Calculated properties

compound & system & functional & remark & Arrhenius activation energy referenced to the adsorbed state at 250 °C [eV] & base-10 logarithm of the Arrhenius A factor for reaction from the adsorbed precursor state in s⁻¹ at 250 °C & log10 of the first-order rate constant for reaction of the adsorbed species, in s⁻¹, at 250 °C & log10(k_rev/s⁻¹) at 250 °C & activation energy from the local Arrhenius slope for gaseous product desorption at 250 °C [eV] & log10 of the attempt frequency for desorption of the volatile product in s⁻¹ at 250 °C \\
\hline
methylated a-SiO₂ (SiOCH model) with 2.8 Si-CH₃ and 1.4 OH per nm² & reaction O-H* + Ru(EtCp)2 → O-Ru(EtCp)* + EtCpH (Ru(EtCp)2 = bis(ethylcyclopentadienyl)ruthenium) at a full inhibitor layer of 1,3-diisopropylimidazol-2-ylidene (bound by IiPr + H* → C9H17N2*; 0.7 per nm²), cell footprint 1.45 nm², gas pressure set to 10 Pa & transition-state theory on r²SCAN+rVV10 & not checked against measurements; one patch of a glass that a learned potential made; the slab may have a lower form; with estimated vibrations & 2.79 & 13.2 & -13.7 & 7.8 & 1.29 & 19.2 \\